Simulation summary

| formula | case | functional | remark | result |
|---|---|---|---|---|
| gaseous Ni(iPr-amd) | name: (N,N'-diisopropylacetamidinato)nickel | binary-encounter-Bethe (BEB) theory on G0W0 levels//ωB97X-D3(BJ) | not checked against measurements | total electron-impact ionization cross section at 8 eV 0.294 Å²; total electron-impact ionization cross section at 10 eV 1.10 Å²; total electron-impact ionization cross section at 12 eV 2.27 Å²; total electron-impact ionization cross section at 15 eV 5.51 Å²; total electron-impact ionization cross section at 20 eV 12.4 Å²; total electron-impact ionization cross section at 30 eV 22.4 Å² |
| gaseous Ta(OMe)2 | name: dimethoxotantalum | binary-encounter-Bethe (BEB) theory on G0W0 levels//ωB97X-D3(BJ) | not checked against measurements; a ground state's spin is unsure | total electron-impact ionization cross section at 8 eV 0.639 Å²; total electron-impact ionization cross section at 10 eV 1.76 Å²; total electron-impact ionization cross section at 12 eV 2.87 Å²; total electron-impact ionization cross section at 15 eV 4.77 Å²; total electron-impact ionization cross section at 20 eV 8.01 Å²; total electron-impact ionization cross section at 30 eV 12.3 Å² |
| gaseous RhH(CO) | name: carbonylhydridorhodium | binary-encounter-Bethe (BEB) theory on G0W0 levels//ωB97X-D3(BJ) | not checked against measurements | total electron-impact ionization cross section at 8 eV 0.0145 Å²; total electron-impact ionization cross section at 10 eV 0.536 Å²; total electron-impact ionization cross section at 12 eV 1.40 Å²; total electron-impact ionization cross section at 15 eV 2.74 Å²; total electron-impact ionization cross section at 20 eV 4.94 Å²; total electron-impact ionization cross section at 30 eV 7.88 Å² |
| gaseous Nb(NH2)2 | name: diamidoniobium | binary-encounter-Bethe (BEB) theory on G0W0 levels//ωB97X-D3(BJ) | not checked against measurements | total electron-impact ionization cross section at 8 eV 0.555 Å²; total electron-impact ionization cross section at 10 eV 1.54 Å²; total electron-impact ionization cross section at 12 eV 2.81 Å²; total electron-impact ionization cross section at 15 eV 4.64 Å²; total electron-impact ionization cross section at 20 eV 7.27 Å²; total electron-impact ionization cross section at 30 eV 10.4 Å² |
| gaseous W(CO)4(NH3) | name: amminetetracarbonyltungsten | binary-encounter-Bethe (BEB) theory on G0W0 levels//ωB97X-D3(BJ) | not checked against measurements | total electron-impact ionization cross section at 8 eV 0.350 Å²; total electron-impact ionization cross section at 10 eV 1.67 Å²; total electron-impact ionization cross section at 12 eV 2.85 Å²; total electron-impact ionization cross section at 15 eV 4.59 Å²; total electron-impact ionization cross section at 20 eV 8.99 Å²; total electron-impact ionization cross section at 30 eV 15.6 Å² |
| gaseous HfI(NMe2) | name: (dimethylamido)iodohafnium | binary-encounter-Bethe (BEB) theory on Hartree-Fock orbitals with an ωB97M-V threshold | not checked against measurements | total electron-impact ionization cross section at 8 eV 0.562 Å²; total electron-impact ionization cross section at 10 eV 1.47 Å²; total electron-impact ionization cross section at 12 eV 3.19 Å² |
| gaseous CoCp(PMe3) | name: (cyclopentadienyl)(trimethylphosphine)cobalt | binary-encounter-Bethe (BEB) theory on Hartree-Fock orbitals with an ωB97M-V threshold | not checked against measurements | total electron-impact ionization cross section at 8 eV 0.334 Å²; total electron-impact ionization cross section at 10 eV 1.27 Å²; total electron-impact ionization cross section at 12 eV 2.35 Å²; total electron-impact ionization cross section at 15 eV 4.44 Å²; total electron-impact ionization cross section at 20 eV 9.52 Å²; total electron-impact ionization cross section at 30 eV 17.5 Å² |
| gaseous Re(OH)3 | name: trihydroxorhenium | binary-encounter-Bethe (BEB) theory on G0W0 levels//ωB97X-D3(BJ) | not checked against measurements | total electron-impact ionization cross section at 8 eV 0.100 Å²; total electron-impact ionization cross section at 10 eV 0.744 Å²; total electron-impact ionization cross section at 12 eV 1.43 Å²; total electron-impact ionization cross section at 15 eV 2.79 Å²; total electron-impact ionization cross section at 20 eV 5.28 Å²; total electron-impact ionization cross section at 30 eV 8.73 Å² |